With transition-state theory on rev-vdW-DF2//r²SCAN+rVV10, we obtain for tricarbonyl(trimethylenemethane)ruthenium adsorbed on a full inhibitor layer of (dimethylamino)trimethylsilane (bound by SiMe3(NMe2) + H* → SiC3H9* + C2H7N; 2.8 per nm²), less one molecule per cell, on native oxide of Co metal (wurtzite CoO(0001) model, 5.7 bridging OH groups per nm²) (lateral cell area 1.40 nm², under 10 Pa of gas) (remark: not checked against measurements; this method nearly closes the oxide's gap; with estimated vibrations) a log10 of the equilibrium site occupancy (fraction of sites) by the intact molecule at 250 °C, neglecting reactions of -8.3.